HfO2 in the polar orthorhombic Pca2_1 structure with Si replacing 6.25% of the cations, the dopants filling adjacent (001) cation planes of the polar phase in turn, stress-free, Hf30Si2O64 cell / HSE06 on r²SCAN+rVV10 geometries (remark: not checked against measurements) / calculated VBM–CBM gap (counting any defect levels) 6.06 eV